Relaxed structures from a DFT study of one impact of a neutral 35 eV Ar atom on bare amorphous InGaZnO4; incident along the normal, aimed at a point 0.1 Å from the middle of the widest gap between the top atoms, on a line that passes 1.13 Å from O 1.8 Å below the top and 1.83 Å from Zn 2.4 Å below the top

They can include metastable forms, forms that only their symmetry keeps from distorting, and reference structures, such as a clean host or a free molecule. Many lattices were held, and may come from another functional. Learned potentials proposed many of the starting structures, and made any amorphous part.

A slab after an impact (24 Ga, 12 H, 24 In, 102 O and 24 Zn atoms), relaxed in r2SCAN with the first 40 atoms held:
186
Lattice="-10.5111 10.7511 0 -11.1469 -10.7511 0 0 0 25.4" pbc="T T F"
H -11.991 -3.848 2
H -15.499 1.301 2.038
H -4.67 1.301 2.038
H -11.673 6.903 2
H -9.315 -2.311 2.737
O -14.952 1.677 2.732
O -4.123 1.677 2.732
H -8.998 8.44 2.737
O -11.886 -3.925 2.95
O -13.108 -1.143 3.05
O -2.279 -1.143 3.05
O -11.568 6.826 2.95
H -15.204 -5.466 3.134
H -14.886 5.285 3.134
O -19.463 -2.1 3.381
O -8.634 -2.1 3.381
H -18.679 -0.605 3.561
H -7.85 -0.605 3.561
Zn -7.43 -3.63 3.902
Zn -7.112 7.121 3.902
O -15.553 -5.804 3.963
O -8.546 -5.073 4.016
Zn -15.572 3.032 4.03
Zn -4.743 3.032 4.03
O -15.235 4.947 3.963
O -8.228 5.678 4.016
Zn -10.381 -4.617 4.088
Ga -12.483 -2.461 4.071
In -13.96 0.346 4.124
In -3.131 0.346 4.124
Zn -10.063 6.134 4.088
Ga -12.165 8.29 4.071
O -18.088 -0.099 4.162
O -7.259 -0.099 4.162
O -16.59 -3.034 4.442
O -5.761 -3.034 4.442
H -12.424 -5.707 5.396
O -11.475 -5.479 5.447
H -12.106 5.044 5.396
O -11.157 5.272 5.447
O -10.918 -2.855 4.988
Ga -6.265 -1.387 5.08
O -17.199 2.717 5.072
O -10.547 7.932 5.054
Ga -17.152 -1.423 5.203
O -3.569 2.056 5.246
O -6.311 2.663 5.243
O -14.448 2.023 5.287
O -9.072 3.143 5.254
Zn -9.138 9.182 5.333
O -9.408 -7.53 5.402
O -13.63 -3.074 5.441
O -4.786 -0.392 5.44
In -19.034 1.415 5.357
O -15.632 -0.45 5.458
In -8.21 1.328 5.504
O -13.211 7.648 5.496
In -7.753 -6.245 5.605
In -15.299 -4.386 5.649
Zn -9.483 -1.769 5.634
In -7.445 4.451 5.61
In -14.882 6.318 5.648
O -1.917 -0.306 5.82
O -9.864 0.106 5.849
O -12.76 -0.356 5.859
O -20.725 0.232 5.851
O -18.526 -2.092 6.3
O -7.553 -2.034 6.313
Zn -13.829 -7.535 6.409
O -6.098 -5.327 6.613
In -16.05 1.434 6.644
O -13.579 4.945 6.641
Ga -11.802 -10.057 6.728
O -13.769 -5.6 6.676
In -11.958 -3.744 6.677
Ga -11.415 0.606 6.709
O -11.824 2.395 6.674
O -5.814 5.468 6.654
O -12.084 -8.223 6.806
In -5.243 1.488 6.761
Zn -13.631 2.971 6.759
In -14.285 -1.354 6.915
In -3.464 -1.345 6.855
In -10.288 3.847 6.866
In -11.387 7.176 6.875
In -10.473 -6.92 7.083
O -18.022 1.017 7.128
O -8.93 -5.486 7.256
Zn -6.66 -3.603 7.275
O -7.209 0.76 7.3
O -8.583 5.043 7.28
Zn -17.533 -3.551 7.462
O -15.599 -3.004 7.484
O -4.748 -2.986 7.469
O -10.323 -2.532 7.481
O -4.143 2.988 7.829
O -10.222 8.677 7.855
O -15.227 2.806 8.01
Zn -19.499 -1.779 8.137
Zn -7.735 -1.283 8.127
O -15.148 0.083 8.137
O -4.179 0.202 8.102
O -11.469 -5.204 8.242
O -11.212 5.575 8.189
O -13.035 -2.507 8.272
O -9.66 2.335 8.25
O -12.781 8.366 8.28
Zn -15.894 4.565 8.357
Zn -5.012 4.656 8.409
Ga -12.924 5.009 8.421
Ga -13.195 -5.824 8.503
O -9.741 -8.301 8.643
O -11.51 0.083 8.6
O -1.169 0.431 8.594
In -9.524 -4.146 8.721
Ga -11.351 -1.737 8.842
Ga -18.759 1.327 8.8
O -7.654 -3.223 8.888
O -7.625 7.254 8.916
Ga -8.18 1.46 8.98
Ga -11.389 9.389 9.102
Ga -14.693 -3.233 9.243
In -3.074 1.565 9.151
O -14.631 -5.066 9.294
Ga -3.792 -3.198 9.255
O -19.214 -0.356 9.346
O -7.074 2.855 9.298
O -12.716 3.399 9.284
In -8.094 5.08 9.279
O -14.41 5.684 9.259
O -12.945 -7.352 9.5
O -8.383 -0.309 9.553
In -11.146 2.011 9.65
In -15.353 1.152 9.835
O -6.641 -5.868 9.853
O -17.366 1.866 9.907
O -6.094 5.097 9.999
O -10.482 -2.821 10.085
In -11.074 -8.379 10.247
Zn -6.423 -4.048 10.188
O -16.114 -2.415 10.267
O -5.223 -2.647 10.435
Zn -17.988 -2.693 10.5
O -4.238 2.665 10.655
Ga -5.967 3.345 10.731
O -13.115 7.81 10.752
O -13.563 -3.017 10.909
O -9.438 1.613 10.877
O -9.384 4.681 10.871
O -10.847 9.593 10.884
Zn -9.663 -0.32 10.97
Ga -17.018 3.409 10.959
Ga -13.44 3.389 11.042
O -15.183 2.867 11.073
Zn -19.918 -0.345 11.17
Ga -13.811 -7.477 11.31
O -10.624 -6.566 11.292
O -1.695 1.667 11.269
O -12.419 1.877 11.32
O -14.629 -0.184 11.473
O -9.804 -9.338 11.654
Zn -11.515 -2.757 11.684
O -19.358 -2.123 11.692
Ga -15.031 -1.959 11.708
Zn -1.865 -0.24 11.681
Zn -12.775 0.112 11.812
Zn -9.948 7.977 11.779
Ga -4.09 -2.159 11.883
O -11.2 -0.885 11.896
O -12.614 4.787 11.881
O -3.628 -0.45 12.084
In -8.657 3.023 12.209
Ga -10.714 4.93 12.209
Ga -12.939 6.607 12.183
O -6.685 2.968 12.326
O -13.486 -6.108 12.455
Ga -13.776 -4.217 12.469
O -17.84 3.541 12.529
O -11.072 6.736 12.531
In -9.259 -7.615 12.725
Ga -11.525 -5.919 12.809
O -11.95 -4.106 12.93
O -3.848 -3.517 13.099
O -15.069 -3.128 13.119
O -10.125 3.722 13.385
O -10.613 -6.857 14.043

A slab (24 Ga, 12 H, 24 In, 102 O and 24 Zn atoms), relaxed in PBEsol with the first 40 atoms held:
186
Lattice="-10.5111 10.7511 0 -11.1469 -10.7511 0 0 0 25.4" pbc="T T F"
H -11.991 -3.848 2
H -15.499 1.301 2.038
H -4.67 1.301 2.038
H -11.673 6.903 2
H -9.315 -2.311 2.737
O -14.952 1.677 2.732
O -4.123 1.677 2.732
H -8.998 8.44 2.737
O -11.886 -3.925 2.95
O -13.108 -1.143 3.05
O -2.279 -1.143 3.05
O -11.568 6.826 2.95
H -15.204 -5.466 3.134
H -14.886 5.285 3.134
O -19.463 -2.1 3.381
O -8.634 -2.1 3.381
H -18.679 -0.605 3.561
H -7.85 -0.605 3.561
Zn -7.43 -3.63 3.902
Zn -7.112 7.121 3.902
O -15.553 -5.804 3.963
O -8.546 -5.073 4.016
Zn -15.572 3.032 4.03
Zn -4.743 3.032 4.03
O -15.235 4.947 3.963
O -8.228 5.678 4.016
Zn -10.381 -4.617 4.088
Ga -12.483 -2.461 4.071
In -13.96 0.346 4.124
In -3.131 0.346 4.124
Zn -10.063 6.134 4.088
Ga -12.165 8.29 4.071
O -18.088 -0.099 4.162
O -7.259 -0.099 4.162
O -16.59 -3.034 4.442
O -5.761 -3.034 4.442
H -12.424 -5.707 5.396
O -11.475 -5.479 5.447
H -12.106 5.044 5.396
O -11.157 5.272 5.447
O -10.883 -2.838 5.057
O -17.176 2.697 5.089
O -6.347 2.697 5.089
O -10.565 7.913 5.057
O -9.432 -7.556 5.227
Zn -9.44 -1.621 5.223
Ga -17.149 -1.426 5.181
Ga -6.32 -1.426 5.181
O -9.114 3.195 5.227
Zn -9.122 9.13 5.223
O -14.41 2.039 5.276
O -3.581 2.039 5.276
O -15.629 -0.446 5.397
O -4.8 -0.446 5.397
In -19.04 1.401 5.378
In -8.211 1.401 5.378
O -13.563 -3.136 5.47
O -13.245 7.615 5.47
In -7.765 -6.289 5.58
In -7.447 4.462 5.58
In -15.254 -4.452 5.653
In -14.936 6.299 5.653
O -12.729 -0.379 5.787
O -1.9 -0.379 5.787
O -20.669 0.135 5.845
O -9.84 0.135 5.845
O -18.546 -2.125 6.252
O -7.717 -2.125 6.252
O -13.869 -5.796 6.624
O -6.161 -5.303 6.61
In -16.037 1.43 6.611
In -5.208 1.43 6.611
O -13.551 4.955 6.624
O -5.844 5.448 6.61
O -12.069 -8.334 6.689
Zn -13.898 -7.771 6.741
Ga -11.44 0.602 6.668
Ga -0.611 0.602 6.668
O -11.751 2.417 6.689
Zn -13.58 2.981 6.741
In -11.753 -3.655 6.848
In -14.296 -1.404 6.802
In -3.467 -1.404 6.802
In -11.435 7.096 6.848
In -10.572 -6.906 6.892
In -10.254 3.846 6.892
O -18.001 0.96 7.117
O -7.172 0.96 7.117
O -8.951 -5.597 7.209
O -8.633 5.154 7.209
Zn -17.603 -3.6 7.38
Zn -6.774 -3.6 7.38
O -15.693 -2.999 7.412
O -4.864 -2.999 7.412
O -10.534 -2.351 8
Zn -19.567 -1.769 7.965
Zn -8.738 -1.769 7.965
O -15.109 0.066 8.024
O -4.28 0.066 8.024
O -15.18 2.81 7.969
O -4.351 2.81 7.969
O -10.216 8.4 8
O -11.531 -5.243 8.207
O -13.143 -2.464 8.207
O -11.213 5.508 8.207
O -12.825 8.287 8.207
Zn -15.971 4.548 8.324
Zn -5.142 4.548 8.324
O -9.655 -8.274 8.443
Ga -13.277 -5.757 8.437
O -9.337 2.477 8.443
Ga -12.959 4.994 8.437
O -11.655 0.302 8.531
O -0.826 0.302 8.531
Ga -18.744 1.271 8.803
Ga -7.915 1.271 8.803
O -7.925 -3.442 8.911
O -7.607 7.309 8.911
Ga -11.754 -1.493 9.078
Ga -11.436 9.259 9.078
In -8.777 -5.371 9.248
O -14.818 -5.108 9.208
Ga -14.879 -3.249 9.153
Ga -4.05 -3.249 9.153
In -8.459 5.38 9.248
O -14.501 5.643 9.208
O -12.951 -7.35 9.323
O -19.095 -0.501 9.301
O -8.266 -0.501 9.301
O -12.633 3.401 9.323
In -11.307 -8.704 9.666
O -6.872 -6.153 9.66
In -15.285 1.165 9.694
In -4.456 1.165 9.694
In -10.989 2.047 9.666
O -6.554 4.598 9.66
O -17.319 1.697 9.909
O -6.49 1.697 9.909
O -16.212 -2.352 10.276
O -5.383 -2.352 10.276
Zn -18.103 -2.273 10.349
Zn -7.274 -2.273 10.349
O -13.635 -2.914 10.586
O -13.317 7.837 10.586
O -9.913 -6.041 10.857
O -11.311 -1.154 10.885
O -15.12 2.875 10.945
O -4.291 2.875 10.945
Ga -16.968 3.289 10.89
Ga -6.139 3.289 10.89
O -9.596 4.71 10.857
O -10.993 9.597 10.885
Zn -20.105 -0.339 11.017
Zn -9.276 -0.339 11.017
O -9.766 -9.25 11.052
Ga -13.699 -7.367 11.058
O -9.448 1.501 11.052
Ga -13.381 3.385 11.058
O -14.54 -0.115 11.284
O -3.711 -0.115 11.284
O -12.567 -8.797 11.444
Zn -12.669 0.13 11.421
Zn -1.84 0.13 11.421
O -12.249 1.954 11.444
Ga -14.962 -1.881 11.578
Ga -4.133 -1.881 11.578
O -19.471 -2.006 11.687
O -8.642 -2.006 11.687
O -13.122 -5.809 11.885
Zn -10.319 -2.711 11.851
O -12.804 4.942 11.885
Zn -10.001 8.04 11.851
Ga -13.398 -3.944 12.127
Ga -13.08 6.807 12.127
Ga -11.223 -5.714 12.206
Ga -10.905 5.037 12.206
In -9.179 -7.664 12.262
In -8.861 3.087 12.262
O -11.532 -3.896 12.513
O -17.736 3.301 12.499
O -6.907 3.301 12.499
O -11.215 6.855 12.513
O -14.583 -2.906 13.053
O -3.754 -2.906 13.053
O -10.634 -6.893 13.409
O -10.316 3.858 13.409

A slab after an impact (24 Ga, 12 H, 24 In, 102 O and 24 Zn atoms), relaxed in PBEsol with the first 40 atoms held:
186
Lattice="-10.5111 10.7511 0 -11.1469 -10.7511 0 0 0 25.4" pbc="T T F"
H -11.991 -3.848 2
H -15.499 1.301 2.038
H -4.67 1.301 2.038
H -11.673 6.903 2
H -9.315 -2.311 2.737
O -14.952 1.677 2.732
O -4.123 1.677 2.732
H -8.998 8.44 2.737
O -11.886 -3.925 2.95
O -13.108 -1.143 3.05
O -2.279 -1.143 3.05
O -11.568 6.826 2.95
H -15.204 -5.466 3.134
H -14.886 5.285 3.134
O -19.463 -2.1 3.381
O -8.634 -2.1 3.381
H -18.679 -0.605 3.561
H -7.85 -0.605 3.561
Zn -7.43 -3.63 3.902
Zn -7.112 7.121 3.902
O -15.553 -5.804 3.963
O -8.546 -5.073 4.016
Zn -15.572 3.032 4.03
Zn -4.743 3.032 4.03
O -15.235 4.947 3.963
O -8.228 5.678 4.016
Zn -10.381 -4.617 4.088
Ga -12.483 -2.461 4.071
In -13.96 0.346 4.124
In -3.131 0.346 4.124
Zn -10.063 6.134 4.088
Ga -12.165 8.29 4.071
O -18.088 -0.099 4.162
O -7.259 -0.099 4.162
O -16.59 -3.034 4.442
O -5.761 -3.034 4.442
H -12.424 -5.707 5.396
O -11.475 -5.479 5.447
H -12.106 5.044 5.396
O -11.157 5.272 5.447
O -10.913 -2.857 4.98
Ga -6.278 -1.392 5.082
O -17.18 2.703 5.102
O -10.532 7.935 5.063
Ga -17.137 -1.419 5.195
O -6.311 2.682 5.243
O -9.412 -7.559 5.322
O -14.43 2.03 5.273
O -3.586 2.05 5.259
O -9.064 3.169 5.264
Zn -9.096 9.158 5.307
O -13.615 -3.098 5.446
O -4.799 -0.385 5.387
In -19.039 1.376 5.449
O -13.227 7.635 5.443
O -15.624 -0.44 5.465
In -8.216 1.341 5.5
In -7.758 -6.267 5.591
Zn -9.502 -1.758 5.619
In -7.426 4.472 5.627
In -14.894 6.326 5.615
In -15.273 -4.409 5.657
O -1.878 -0.301 5.808
O -12.738 -0.353 5.86
O -9.869 0.11 5.852
O -20.663 0.134 6.065
O -18.509 -2.058 6.327
O -7.588 -2.051 6.289
Zn -13.795 -7.664 6.503
O -6.116 -5.325 6.596
In -16.026 1.461 6.647
O -13.565 4.947 6.59
O -13.774 -5.692 6.67
In -11.935 -3.747 6.69
Ga -11.405 0.624 6.728
O -11.801 2.413 6.701
Zn -13.598 2.986 6.712
O -5.798 5.497 6.674
O -12.03 -8.311 6.832
In -3.472 -1.331 6.76
In -5.265 1.487 6.76
In -14.269 -1.333 6.926
Ga -0.65 0.595 6.88
In -10.251 3.869 6.891
In -11.338 7.182 6.879
In -10.468 -6.941 7.024
Zn -6.719 -3.611 7.246
O -17.979 1.064 7.2
O -8.92 -5.517 7.272
O -7.228 0.739 7.27
O -8.549 5.096 7.296
O -4.792 -3.014 7.362
Zn -17.492 -3.483 7.463
O -15.56 -2.991 7.487
O -10.299 -2.56 7.49
O -4.118 2.9 7.888
Zn -7.775 -1.228 8.047
O -15.172 2.876 7.986
Zn -19.551 -1.68 8.141
O -4.321 0.097 8.056
O -15.064 0.173 8.122
O -12.789 8.31 8.069
O -10.237 8.589 8.088
O -11.459 -5.236 8.236
O -9.61 2.324 8.236
O -11.174 5.544 8.166
O -13.002 -2.5 8.25
Zn -15.888 4.619 8.326
Zn -4.963 4.616 8.364
Ga -12.889 4.98 8.353
Ga -13.186 -5.863 8.497
O -9.697 -8.33 8.595
O -11.488 0.108 8.622
O -1.291 0.273 8.695
In -9.513 -4.177 8.774
Ga -11.334 -1.724 8.829
O -7.642 -3.184 8.896
Ga -18.664 1.39 8.893
Ga -3.728 -3.223 9.007
Ga -8.123 1.481 9.003
O -7.521 7.396 8.97
O -14.326 5.704 9.238
O -14.593 -5.062 9.305
Ga -14.651 -3.221 9.25
In -3.247 1.324 9.289
O -6.897 2.766 9.254
O -12.672 3.413 9.296
In -8.001 5.267 9.275
Ga -11.502 9.214 9.321
O -18.923 -0.38 9.42
O -12.91 -7.413 9.492
O -8.296 -0.305 9.552
In -11.075 2.065 9.669
In -15.216 1.332 9.78
O -6.508 -5.714 9.873
O -17.24 2.027 9.924
O -6.023 5.083 9.942
Zn -6.293 -3.867 10.112
O -10.415 -2.744 10.095
In -10.934 -8.039 10.237
O -15.986 -2.256 10.243
O -4.966 -2.52 10.259
Zn -17.89 -2.243 10.395
O -12.738 8.025 10.448
O -4.153 2.677 10.747
Ga -5.909 3.346 10.715
O -9.283 4.753 10.825
O -13.471 -2.922 10.868
Zn -9.615 -0.314 10.894
O -9.336 1.643 10.853
Ga -16.85 3.564 10.985
O -10.609 9.724 11.008
O -10.354 -6.199 11.144
O -3.186 -0.029 11.062
O -15.02 3.023 11.081
Ga -13.288 3.6 11.08
Zn -19.815 -0.147 11.181
Ga -13.723 -7.365 11.283
Ga -3.701 -1.73 11.403
O -14.473 0.007 11.416
O -9.538 -9.066 11.466
O -12.194 2.153 11.491
Zn -1.348 0.298 11.564
O -12.408 -8.598 11.748
Zn -11.452 -2.622 11.688
Ga -14.877 -1.775 11.655
O -19.087 -1.825 11.836
Zn -12.646 0.357 11.797
O -12.501 5.109 11.828
O -11.141 -0.754 11.878
Zn -9.592 8.162 11.931
Ga -12.618 6.992 12.052
In -8.601 3.095 12.166
Ga -10.583 5.084 12.164
O -13.365 -5.904 12.313
O -6.629 3.008 12.323
Ga -13.685 -4.048 12.46
O -10.8 6.918 12.51
In -9.078 -7.368 12.639
O -17.642 3.732 12.57
Ga -11.409 -5.733 12.669
O -3.358 -2.743 12.882
O -11.857 -3.944 12.96
O -14.904 -2.883 13.118
O -10.026 3.875 13.353
O -10.502 -6.689 13.895

A slab (24 Ga, 12 H, 24 In, 102 O and 24 Zn atoms), relaxed in RPBE with the first 40 atoms held:
186
Lattice="-10.5111 10.7511 0 -11.1469 -10.7511 0 0 0 25.4" pbc="T T F"
H -11.991 -3.848 2
H -15.499 1.301 2.038
H -4.67 1.301 2.038
H -11.673 6.903 2
H -9.315 -2.311 2.737
O -14.952 1.677 2.732
O -4.123 1.677 2.732
H -8.998 8.44 2.737
O -11.886 -3.925 2.95
O -13.108 -1.143 3.05
O -2.279 -1.143 3.05
O -11.568 6.826 2.95
H -15.204 -5.466 3.134
H -14.886 5.285 3.134
O -19.463 -2.1 3.381
O -8.634 -2.1 3.381
H -18.679 -0.605 3.561
H -7.85 -0.605 3.561
Zn -7.43 -3.63 3.902
Zn -7.112 7.121 3.902
O -15.553 -5.804 3.963
O -8.546 -5.073 4.016
Zn -15.572 3.032 4.03
Zn -4.743 3.032 4.03
O -15.235 4.947 3.963
O -8.228 5.678 4.016
Zn -10.381 -4.617 4.088
Ga -12.483 -2.461 4.071
In -13.96 0.346 4.124
In -3.131 0.346 4.124
Zn -10.063 6.134 4.088
Ga -12.165 8.29 4.071
O -18.088 -0.099 4.162
O -7.259 -0.099 4.162
O -16.59 -3.034 4.442
O -5.761 -3.034 4.442
H -12.424 -5.707 5.396
O -11.475 -5.479 5.447
H -12.106 5.044 5.396
O -11.157 5.272 5.447
O -10.891 -2.829 5.099
O -10.573 7.923 5.099
Ga -17.152 -1.437 5.239
Ga -6.323 -1.437 5.239
O -17.174 2.699 5.154
O -6.345 2.699 5.154
O -9.466 -7.533 5.283
Zn -9.442 -1.601 5.331
O -14.389 2.057 5.313
O -3.56 2.057 5.313
O -9.148 3.218 5.283
Zn -9.124 9.15 5.331
In -19.043 1.414 5.424
In -8.214 1.414 5.424
O -15.636 -0.428 5.49
O -4.807 -0.428 5.49
In -7.774 -6.265 5.65
O -13.569 -3.104 5.55
In -7.456 4.487 5.65
O -13.251 7.647 5.55
In -15.265 -4.44 5.748
In -14.947 6.312 5.748
O -12.766 -0.347 5.912
O -1.937 -0.347 5.912
O -20.719 0.195 5.88
O -9.89 0.195 5.88
O -18.538 -2.082 6.399
O -7.709 -2.081 6.399
O -6.162 -5.301 6.717
In -16.039 1.456 6.738
In -5.21 1.456 6.738
O -5.844 5.45 6.717
Zn -13.902 -7.718 6.792
O -13.859 -5.738 6.814
Ga -11.459 0.608 6.838
Ga -0.63 0.608 6.838
Zn -13.584 3.034 6.792
O -13.542 5.013 6.814
O -12.062 -8.306 6.868
In -11.777 -3.628 6.938
O -11.744 2.445 6.869
In -11.459 7.123 6.938
In -10.572 -6.867 6.999
In -14.32 -1.381 6.98
In -3.491 -1.381 6.98
In -10.254 3.884 6.999
O -8.931 -5.56 7.335
O -18.057 1.12 7.28
O -7.228 1.12 7.28
O -8.613 5.191 7.335
Zn -17.639 -3.612 7.601
Zn -6.81 -3.612 7.601
O -15.7 -3.001 7.613
O -4.871 -3.001 7.613
O -10.565 -2.241 8.044
O -10.248 8.51 8.044
O -15.158 2.822 8.119
O -4.329 2.822 8.119
Zn -19.533 -1.737 8.218
Zn -8.704 -1.737 8.218
O -15.209 0.061 8.226
O -4.38 0.061 8.226
O -11.515 -5.214 8.331
O -11.197 5.537 8.331
O -13.177 -2.427 8.472
Zn -15.996 4.552 8.539
Zn -5.167 4.552 8.539
O -12.859 8.324 8.472
Ga -13.265 -5.775 8.672
Ga -12.947 4.976 8.672
O -11.653 0.38 8.756
O -0.824 0.38 8.756
O -9.595 -7.984 8.858
O -9.277 2.767 8.858
Ga -18.726 1.39 9.019
Ga -7.897 1.39 9.019
O -8.008 -3.499 9.166
O -7.69 7.251 9.166
Ga -11.711 -1.448 9.286
Ga -11.393 9.303 9.286
Ga -14.852 -3.244 9.422
Ga -4.023 -3.244 9.422
In -8.898 -5.557 9.462
O -14.821 -5.121 9.46
O -19.279 -0.332 9.488
O -8.45 -0.332 9.488
In -8.58 5.194 9.462
O -14.503 5.63 9.46
O -12.876 -7.27 9.721
O -12.558 3.481 9.721
O -6.906 -6.178 9.919
In -15.282 1.162 9.937
In -4.453 1.163 9.937
O -6.588 4.573 9.919
In -11.255 -8.684 10.04
In -10.937 2.067 10.04
O -17.33 1.679 10.248
O -6.501 1.679 10.247
O -16.247 -2.384 10.558
O -5.418 -2.384 10.558
Zn -18.133 -2.601 10.768
Zn -7.304 -2.601 10.768
O -13.659 -2.987 10.974
O -13.342 7.764 10.974
O -11.292 -1.173 11.131
O -10.974 9.578 11.131
Ga -16.961 3.306 11.236
Ga -6.132 3.306 11.236
O -9.927 -5.94 11.312
O -15.097 2.871 11.257
O -4.268 2.872 11.257
O -9.609 4.811 11.312
Zn -19.919 -0.306 11.38
Zn -9.09 -0.306 11.38
O -9.742 -9.208 11.51
Ga -13.67 -7.344 11.468
O -9.424 1.544 11.51
Ga -13.352 3.407 11.468
O -14.586 -0.115 11.605
O -3.757 -0.115 11.605
O -12.543 -8.811 11.845
Zn -12.679 0.093 11.793
Zn -1.85 0.093 11.793
O -12.225 1.94 11.845
Ga -15.028 -1.899 11.918
Ga -4.199 -1.899 11.918
O -19.423 -2.039 12.1
O -8.594 -2.039 12.1
Zn -10.368 -2.668 12.244
Zn -10.05 8.083 12.244
O -13.153 -5.836 12.471
O -12.835 4.915 12.47
Ga -13.465 -3.941 12.61
Ga -13.147 6.81 12.61
In -9.135 -7.612 12.747
In -8.817 3.139 12.747
Ga -11.209 -5.656 12.762
Ga -10.891 5.095 12.762
O -17.654 3.38 12.902
O -6.825 3.38 12.902
O -11.576 -3.819 13.091
O -11.258 6.932 13.091
O -14.718 -2.88 13.467
O -3.889 -2.88 13.467
O -10.561 -6.836 13.97
O -10.243 3.916 13.97

A slab after an impact (1 Ar, 24 Ga, 12 H, 24 In, 102 O and 24 Zn atoms), relaxed in RPBE with the first 40 atoms held:
187
Lattice="-10.5111 10.7511 0 -11.1469 -10.7511 0 0 0 25.4" pbc="T T F"
H -11.991 -3.848 2
H -15.499 1.301 2.038
H -4.67 1.301 2.038
H -11.673 6.903 2
H -9.315 -2.311 2.737
O -14.952 1.677 2.732
O -4.123 1.677 2.732
H -8.998 8.44 2.737
O -11.886 -3.925 2.95
O -13.108 -1.143 3.05
O -2.279 -1.143 3.05
O -11.568 6.826 2.95
H -15.204 -5.466 3.134
H -14.886 5.285 3.134
O -19.463 -2.1 3.381
O -8.634 -2.1 3.381
H -18.679 -0.605 3.561
H -7.85 -0.605 3.561
Zn -7.43 -3.63 3.902
Zn -7.112 7.121 3.902
O -15.553 -5.804 3.963
O -8.546 -5.073 4.016
Zn -15.572 3.032 4.03
Zn -4.743 3.032 4.03
O -15.235 4.947 3.963
O -8.228 5.678 4.016
Zn -10.381 -4.617 4.088
Ga -12.483 -2.461 4.071
In -13.96 0.346 4.124
In -3.131 0.346 4.124
Zn -10.063 6.134 4.088
Ga -12.165 8.29 4.071
O -18.088 -0.099 4.162
O -7.259 -0.099 4.162
O -16.59 -3.034 4.442
O -5.761 -3.034 4.442
H -12.424 -5.707 5.396
O -11.475 -5.479 5.447
H -12.106 5.044 5.396
O -11.157 5.272 5.447
O -10.898 -2.832 5.03
O -10.549 7.94 5.113
Ga -17.132 -1.429 5.245
Ga -6.315 -1.42 5.21
O -17.174 2.71 5.198
O -6.341 2.726 5.202
O -14.369 2.064 5.303
O -3.558 2.081 5.319
O -9.463 -7.576 5.394
O -9.122 3.231 5.362
Zn -9.103 9.165 5.363
O -13.591 -3.1 5.518
O -15.626 -0.411 5.531
O -4.805 -0.397 5.452
In -19.031 1.367 5.529
In -8.21 1.401 5.472
O -13.245 7.64 5.492
Zn -9.502 -1.652 5.621
In -7.822 -6.248 5.699
In -7.451 4.528 5.698
In -14.938 6.328 5.716
In -15.27 -4.422 5.754
O -1.885 -0.301 5.882
O -9.914 0.23 5.874
O -12.751 -0.32 5.983
O -20.638 0.115 6.224
O -18.506 -2.042 6.434
O -7.643 -2.022 6.454
O -6.175 -5.319 6.719
In -5.227 1.475 6.738
Zn -13.865 -7.7 6.774
In -11.827 -3.694 6.804
In -16.007 1.488 6.767
Zn -13.545 3.014 6.771
O -13.567 4.987 6.776
O -5.827 5.508 6.771
O -13.834 -5.699 6.863
In -3.455 -1.342 6.898
Ga -11.418 0.595 6.929
O -12.061 -8.327 7.003
In -14.28 -1.337 7.043
In -11.372 7.139 6.955
In -10.518 -6.96 7.139
Ga -0.667 0.561 7.056
O -11.733 2.421 7.072
In -10.222 3.896 7.052
O -17.995 1.129 7.358
O -7.24 1.097 7.352
O -8.602 5.284 7.37
O -9.008 -5.521 7.465
Zn -6.815 -3.594 7.479
O -4.846 -3.009 7.516
Zn -17.575 -3.502 7.644
O -15.62 -2.946 7.642
O -10.318 -2.282 7.622
O -15.14 2.882 8.143
O -4.3 2.871 8.114
O -4.392 0.062 8.169
Zn -19.575 -1.63 8.279
O -15.1 0.156 8.282
O -11.19 5.51 8.311
O -12.809 8.254 8.273
O -10.192 8.356 8.313
O -11.548 -5.148 8.379
Zn -8.491 -1.665 8.395
O -13.046 -2.487 8.451
Zn -15.962 4.604 8.512
Zn -5.164 4.604 8.563
Ga -12.931 4.954 8.597
Ga -13.311 -5.743 8.731
O -9.287 2.765 8.801
O -9.659 -8.196 8.866
O -11.488 0.2 8.873
O -1.065 0.198 8.856
Ga -11.39 -1.682 9.066
Ga -18.661 1.415 9.09
Ga -7.913 1.431 9.112
O -7.854 -3.425 9.19
Ga -3.818 -3.197 9.242
O -7.548 7.392 9.245
In -9.646 -4.647 9.423
O -14.824 -5.017 9.512
Ga -14.751 -3.148 9.47
In -8.49 5.411 9.492
O -14.399 5.701 9.464
Ga -11.451 9.185 9.475
O -19.019 -0.351 9.648
O -8.523 -0.274 9.669
O -12.614 3.46 9.666
In -4.36 1.277 9.818
O -12.866 -7.153 9.852
O -6.572 4.593 9.924
In -15.173 1.299 9.978
In -10.911 2.197 10.049
O -6.633 -5.824 10.119
O -6.43 1.707 10.222
O -17.241 1.925 10.247
O -10.494 -2.79 10.3
Zn -6.407 -3.959 10.441
In -10.958 -7.995 10.5
O -5.185 -2.495 10.464
O -16.061 -2.165 10.52
Zn -18.003 -2.219 10.717
O -12.958 8.06 10.771
O -13.529 -2.924 11.162
O -4.261 2.913 11.245
Ga -6.125 3.314 11.234
O -10.237 -5.955 11.282
Zn -9.526 -0.198 11.316
O -14.998 2.984 11.339
Ga -16.835 3.489 11.293
O -9.511 4.938 11.297
O -10.739 9.736 11.276
O -3.546 0.04 11.425
O -9.29 1.732 11.415
Zn -19.915 -0.104 11.456
Ga -13.278 3.628 11.457
Ga -13.712 -7.294 11.576
Ga -3.984 -1.719 11.714
O -14.422 0.048 11.694
Zn -1.607 0.321 11.667
O -9.547 -8.982 11.795
O -12.093 2.265 11.932
O -12.423 -8.587 12.046
Zn -11.446 -2.542 11.966
Ga -14.914 -1.73 11.957
O -19.182 -1.785 12.214
Zn -12.593 0.45 12.227
O -11.068 -0.699 12.322
O -12.677 5.191 12.306
Zn -9.747 8.258 12.411
Ga -12.844 7.094 12.461
O -13.312 -5.841 12.685
Ga -10.758 5.246 12.733
In -8.769 3.234 12.768
Ga -11.34 -5.569 12.927
Ga -13.702 -3.979 12.854
O -6.771 3.418 12.916
In -8.972 -7.37 13.014
O -17.517 3.728 12.956
O -11.04 7.1 13.104
O -3.683 -2.696 13.25
O -11.829 -3.807 13.351
O -14.949 -2.794 13.491
O -10.149 4.095 13.987
O -10.435 -6.566 14.141
Ar -6.911 -0.676 14.787
